Computed values

With r²SCAN, we obtain for Cu2Ti2Co in P-3m1 (remark: doubtful) a formation energy of 0.10 eV per atom.
Calculations on Sr2TiBiS6 in R-3 with GGA-PBEsol yield a formation energy of -1.22 eV per atom.
Calculations on InHgCsCl6 in P312 with SCAN yield a formation energy of -1.37 eV per atom.
With MS1, we obtain for Cu2GeTe3 in Cm (Cm order) (remark: doubtful: it includes the strain energy of another functional's geometry) a formation energy of -0.05 eV per atom. Experiment gives Cu2GeTe3 (phase not stated) a formation enthalpy of -0.159 eV/atom (298 K, EMF).
Calculations on TaBiSr2O6 in C2/m with SCAN yield a formation energy of -2.78 eV per atom.
Calculations on Y2TiAg6 in P6/mmm with HSE06 (remark: doubtful: it includes the strain energy of another functional's geometry) yield a formation energy of 0.00 eV per atom.
Calculations on ZnPd2Ag in P4/mmm (started as P4/mmm) with GGA-PBEsol yield a formation energy of -0.35 eV per atom.
With SCAN, we obtain for B3AlNAs3 in P3m1 (remark: doubtful: it includes the strain energy of another functional's geometry) a formation energy of 0.24 eV per atom.
With GGA-PBEsol, we obtain for AgPSe2 in R-3m a formation energy of 0.01 eV per atom.
With GGA-PBEsol, we obtain for V4N3 in I4/mmm a formation energy of -1.19 eV per atom.
With optB86b-vdW, we obtain for PtV3B4 in Pmmm (remark: doubtful: it includes the strain energy of another functional's geometry) a formation energy of -0.70 eV per atom.
With LDA, we obtain for Cu2MnMgN in P4/mmm (remark: not the ground state; doubtful: it includes the strain energy of another functional's geometry) a formation energy of 0.03 eV per atom.
With HSE06, we obtain for Zr3As4 in I-43d (remark: doubtful: it includes the strain energy of another functional's geometry) a formation energy of -1.10 eV per atom.
With PET-OMAD-S (machine-learned potential), we obtain for Ga8AsP3Sb4 in C2 a formation energy of -0.23 eV per atom.
Calculations on CrZr4N5 in R-3m with BEEF-vdW yield a formation energy of -1.41 eV per atom.
Calculations on AuCaSb in P6_3mc with LAK (remark: doubtful: it includes the strain energy of another functional's geometry) yield a formation energy of -0.82 eV per atom.